ωB97X-D3(BJ) run on prereaction complex for gas-phase formation of Mo(CH₃O)Br₃ and HBr from MoBr₄ and CH₃OH by protonolysis, in the S = 1 spin state finished: molybdenum–bromine distance for the bond that the reaction cleaves = 2.40 Å, Mayer bond order of the Mo–Br bond broken in the reaction = 1.06, hydrogen–oxygen distance for the bond that the reaction cleaves = 0.97 Å, Mayer bond order of the H–O bond broken in the reaction = 0.94, Mo-O bond distance (bond that forms during the reaction) = 2.26 Å, Mayer bond order (MBO) of the Mo–O bond created during the reaction = 0.28
ωB97X-D3(BJ) run on product complex of the gas-phase reaction MoO2Br2 + Si(OH)3(Si(OH)3) → MoO2(Si(OH)3)Br + SiBr(OH)3, singlet; second reactant: a molecular model of an oxygen vacancy, which is an Si-Si bond; surface modeled: silica finished: molybdenum–bromine distance for the bond that the reaction cleaves = 4.87 Å, Mayer bond order of the Mo–Br bond broken in the reaction = 0.00, length of the Si-Si bond cleaved in the reaction = 3.61 Å, MBO(Si–Si), bond broken by the reaction = 0.00, Mo-Si bond distance (bond that forms during the reaction) = 2.53 Å, Mayer bond order (MBO) of the Mo–Si bond created during the reaction = 0.90
ωB97X-V run on product complex (PC) for the ligand exchange MoO₂(C₂H₅)Br(g) + Zn(C₂H₅)₂(g) → MoO₂(C₂H₅)₂(g) + Zn(C₂H₅)Br(g), multiplicity = 1 finished: molybdenum–bromine distance for the bond that the reaction cleaves = 3.03 Å, Mayer bond order of the Mo–Br bond broken in the reaction = 0.37, zinc–carbon distance for the bond that the reaction cleaves = 4.08 Å, Mayer bond order of the Zn–C bond broken in the reaction = 0.00, Mo-C bond distance (bond that forms during the reaction) = 2.15 Å, Mayer bond order (MBO) of the Mo–C bond created during the reaction = 1.06
ωB97X-D3(BJ) run on gas-phase TS for protolytic formation of MoO₂(PH₂)Br from MoO₂Br₂ and PH₃ with release of HBr, on the singlet potential energy surface finished: Mo-Br distance (breaking bond) = 2.75 Å, MBO(Mo–Br) for the breaking bond = 0.51, H-P distance (breaking bond) = 1.84 Å, MBO(H–P) for the breaking bond = 0.31, incipient Mo–P bond distance = 2.53 Å, Mayer bond order of the forming Mo-P bond = 0.85